phenakite-type Be2GeO4: theory against experiment

Density. Experiment gives 3.868 g/cm³ (R-3). Calculations give 3.9 g/cm³ with DFT-HSE06, 3.91 g/cm³ with r2SCAN+rVV10 and 3.89 g/cm³ with DFT-r2SCAN.